r²SCAN+U predicts that tetragonal Ra2HfWO6 (P4/mbm, tetragonal) has a crystal density of 10.35 g/cm^3.

In the lab, LuSI (hexagonal) shows a density of 5.7 g/cm³ (X-ray density). PBE predicts that rhombohedral LuSI (R-3m, rhombohedral) has a crystal density of 5.57 g/cm^3, a formation energy ΔEcp relative to the most competing phases of 68 meV per atom and an atomisation energy per atom of 4.54 eV/atom.

r²SCAN+U gives orthorhombic Na2W4O13 (Fmm2, orthorhombic) a crystal density of 6.90 g/cm^3 and a formation energy ΔEcp relative to the most competing phases of 51 meV per atom.

In the lab, AgI (P63mc) shows a density of 5.68 g/cm³ (iodyrite). r²SCAN+D4 predicts that wurtzite AgI has a crystal density of 5.58 g/cm^3 and a formation energy ΔEcp relative to the most competing phases of 9 meV per atom.

r²SCAN+rVV10 predicts that dolomite-type BaTi(BO3)2 (R-3) has a crystal density of 4.24 g/cm^3, a formation energy ΔEcp relative to the most competing phases of 7 meV per atom and an atomisation energy per atom of 6.78 eV/atom.

r2SCAN predicts that monoclinic BaCO2F2 (C2/m, monoclinic) has a crystal density of 3.27 g/cm^3, a formation energy ΔEcp relative to the most competing phases of 41 meV per atom and an atomisation energy per atom of 5.58 eV/atom.

PBE predicts that tetragonal La2HfO2N2 (I4/mmm, tetragonal) has a crystal density of 7.75 g/cm^3, a formation energy ΔEcp relative to the most competing phases of 66 meV per atom and an atomisation energy per atom of 6.86 eV/atom.

r²SCAN+rVV10 gives AgGaCl5 (C2/m) a crystal density of 3.18 g/cm^3, a formation energy ΔEcp relative to the most competing phases of 27 meV per atom and an atomisation energy per atom of 2.83 eV/atom.

r²SCAN+rVV10 gives tetragonal Li3VS4 (I-42m, tetragonal) a crystal density of 2.06 g/cm^3, a formation energy ΔEcp relative to the most competing phases of 29 meV per atom and an atomisation energy per atom of 3.99 eV/atom.

r²SCAN+D4 gives SiH2F2 (P21/c) a crystal density of 1.71 g/cm^3 and a formation energy ΔEcp relative to the most competing phases of 24 meV per atom.

PBE gives orthorhombic GdRu2SiC (Cmcm, orthorhombic) a crystal density of 8.67 g/cm^3, a formation energy ΔEcp relative to the most competing phases of -76 meV per atom, an atomisation energy per atom of 6.52 eV/atom and a density of states at the Fermi level of 0.50 per eV per atom.

r²SCANh predicts that monoclinic Na6MgTiO4(N3)4 (P2/m, monoclinic) has a crystal density of 2.66 g/cm^3 and a formation energy ΔEcp relative to the most competing phases of 83 meV per atom.

r2SCAN gives monoclinic K2LiFe3Se4 (C2/c, monoclinic) a crystal density of 4.23 g/cm^3, a formation energy ΔEcp relative to the most competing phases of 43 meV per atom and an atomisation energy per atom of 3.61 eV/atom.

In experiments on AgGaSe2 (I-42d), the density is 5.76 g/cm³. r2SCAN gives chalcopyrite AgGaSe2 (I-42d, tetragonal) a crystal density of 5.60 g/cm^3 and a formation energy ΔEcp relative to the most competing phases of -47 meV per atom.

In experiments on HgSe (F-43m), the density is 8.38 g/cm³ and the cohesive energy is 344 kJ/mol (heats of formation). r²SCAN+rVV10 gives tetragonal HgSe (P4_2/m, tetragonal) a crystal density of 7.73 g/cm^3, a formation energy ΔEcp relative to the most competing phases of 59 meV per atom and an atomisation energy per atom of 1.92 eV/atom.

r2SCAN gives rhombohedral K2Ni(CO3)2 (R-3m, rhombohedral) a crystal density of 3.28 g/cm^3, a formation energy ΔEcp relative to the most competing phases of 28 meV per atom and an atomisation energy per atom of 5.17 eV/atom.

r2SCAN gives Y11Ni6Cd2 (Cm) a crystal density of 5.77 g/cm^3, a formation energy ΔEcp relative to the most competing phases of 60 meV per atom, an atomisation energy per atom of 4.24 eV/atom and a density of states at the Fermi level of 0.92 per eV per atom.

r²SCAN+rVV10 predicts that orthorhombic PdBr2Cl (Immm, orthorhombic) has a crystal density of 5.22 g/cm^3, a formation energy ΔEcp relative to the most competing phases of 20 meV per atom, an atomisation energy per atom of 2.61 eV/atom and a density of states at the Fermi level of 0.32 per eV per atom.

In experiments on V5S8 (C2/m), the density is 3.9 g/cm³ (single crystal, F2/m setting, measured density). r2SCAN predicts that V5S8 (C2/m) has a crystal density of 3.76 g/cm^3, a formation energy ΔEcp relative to the most competing phases of -21 meV per atom and an atomisation energy per atom of 4.81 eV/atom.

PBE predicts that cubic Pd3In (Pm-3m, cubic) has a crystal density of 10.95 g/cm^3, a formation energy ΔEcp relative to the most competing phases of 26 meV per atom, an atomisation energy per atom of 3.79 eV/atom and a density of states at the Fermi level of 0.86 per eV per atom.

Measurements on PbSe (Fm-3m) find a density of 8.1 g/cm³ (300 K) and a cohesive energy of 523 kJ/mol (heats of formation). r2SCAN gives B1 PbSe a crystal density of 8.06 g/cm^3, a formation energy ΔEcp relative to the most competing phases of -370 meV per atom and an atomisation energy per atom of 3.35 eV/atom.

Experiment gives CaSi2 (R-3m) a density of 2.5 g/cm³ (298 K). r2SCAN gives 6R-CaSi2 a crystal density of 2.44 g/cm^3, a formation energy ΔEcp relative to the most competing phases of -16 meV per atom, an atomisation energy per atom of 4.24 eV/atom and a density of states at the Fermi level of 0.15 per eV per atom.

r2SCAN predicts that tetragonal Hf4Os2Ir5Ge6 (I4/mmm, tetragonal) has a crystal density of 15.27 g/cm^3, a formation energy ΔEcp relative to the most competing phases of 6 meV per atom, an atomisation energy per atom of 6.61 eV/atom and a density of states at the Fermi level of 0.61 per eV per atom.

As measured, PH3 (phase not stated) has a density of 0.896 g/cm³ (103 K). r²SCAN+D4 gives rhombohedral PH3 (R3m, rhombohedral) a crystal density of 0.89 g/cm^3 and a formation energy ΔEcp relative to the most competing phases of 15 meV per atom.